Calculated properties

Compound & Symmetry & Method & Electronic density of states near the Fermi level (within about 0.4 eV) [states/eV per atom] \\
\hline
Sn$_3$Ti$_5$ & P6$_3$/mcm & SCAN+rVV10 & 0.849 \\